Computed values

Crystal	Space group	Case	Theory	Surface energy [J/m²]
potassium silver molybdenum sulfide (K₈Ag₂MoS₈)	Cc, No. 9	(201) surface plane	DFT (r2SCAN)	0.2